DFT results

| crystal | symmetry | functional | result |
|---|---|---|---|
| EuCd2P2 | P-3m1 | r2SCAN | mean net atomic charge of Eu from Bader analysis 1.41 e; mean net atomic charge of Cd from Bader analysis 0.55 e; mean net atomic charge of P from Bader analysis -1.25 e |
| BaCa3Mg2 | P4/mmm | r2SCAN | mean net atomic charge of Ba from Bader analysis 0.47 e; mean net atomic charge of Ca from Bader analysis 0.84 e; mean net atomic charge of Mg from Bader analysis -1.49 e |
| RbNaMnI4 | P21/m | r2SCAN+U+rVV10 | mean net atomic charge of Rb from Bader analysis 0.84 e; mean net atomic charge of Na from Bader analysis 0.88 e; mean net atomic charge of Mn from Bader analysis 1.15 e; mean net atomic charge of I from Bader analysis -0.72 e |
| gordonite (MgAl2(PO4)2(OH)2·8H2O) | - | r2SCAN | mean net atomic charge of Mg from Bader analysis 1.78 e; mean net atomic charge of Al from Bader analysis 2.61 e; mean net atomic charge of H from Bader analysis 0.63 e; mean net atomic charge of P from Bader analysis 3.89 e; mean net atomic charge of O from Bader analysis -1.45 e |
| Pb7TeBr12 | R-3 | r2SCAN+rVV10 | mean net atomic charge of Pb from Bader analysis 1.14 e; mean net atomic charge of Te from Bader analysis -0.81 e; mean net atomic charge of Br from Bader analysis -0.60 e |
| YCuSi | P6_3/mmc | r2SCAN | mean net atomic charge of Y from Bader analysis 1.75 e; mean net atomic charge of Cu from Bader analysis -0.65 e; mean net atomic charge of Si from Bader analysis -1.09 e |
| tetragonal Mo2NiB2 | - | r2SCAN | mean net atomic charge of Mo from Bader analysis 0.87 e; mean net atomic charge of Ni from Bader analysis -0.16 e; mean net atomic charge of B from Bader analysis -0.79 e |
| TlAlV2O8 | C2/m | r2SCAN | mean net atomic charge of Tl from Bader analysis 1.75 e; mean net atomic charge of Al from Bader analysis 2.60 e; mean net atomic charge of V from Bader analysis 2.28 e; mean net atomic charge of O from Bader analysis -1.11 e |
| Cs3NaZn2Sn2 | Pm | r2SCAN | mean net atomic charge of Cs from Bader analysis 0.67 e; mean net atomic charge of Na from Bader analysis 0.77 e; mean net atomic charge of Zn from Bader analysis -0.23 e; mean net atomic charge of Sn from Bader analysis -1.16 e |
| Sr2InGe2 | P4/mbm | r2SCAN | mean net atomic charge of Sr from Bader analysis 1.32 e; mean net atomic charge of In from Bader analysis -0.38 e; mean net atomic charge of Ge from Bader analysis -1.13 e |
| ScMgNi2 | Fm-3m | r2SCAN | mean net atomic charge of Sc from Bader analysis 1.49 e; mean net atomic charge of Mg from Bader analysis 1.55 e; mean net atomic charge of Ni from Bader analysis -1.52 e |
| Ta2Nb3O12 | Pbcn | r2SCAN | mean net atomic charge of Ta from Bader analysis 3.03 e; mean net atomic charge of Nb from Bader analysis 2.73 e; mean net atomic charge of O from Bader analysis -1.19 e |
| TaRh3Ga2 | P4/mmm | r2SCAN | mean net atomic charge of Ta from Bader analysis 1.17 e; mean net atomic charge of Rh from Bader analysis -0.82 e; mean net atomic charge of Ga from Bader analysis 0.64 e |
| LiAlB2O5 | C2/c | r2SCAN | mean net atomic charge of Li from Bader analysis 0.91 e; mean net atomic charge of Al from Bader analysis 2.58 e; mean net atomic charge of B from Bader analysis 2.43 e; mean net atomic charge of O from Bader analysis -1.67 e |
| Sr3Y2O6 | I4/mmm | r2SCAN | mean net atomic charge of Sr from Bader analysis 1.59 e; mean net atomic charge of Y from Bader analysis 2.09 e; mean net atomic charge of O from Bader analysis -1.49 e |
| α-PtO2 | P6_3mc | r2SCAN+rVV10 | mean net atomic charge of Pt from Bader analysis 1.60 e; mean net atomic charge of O from Bader analysis -0.80 e |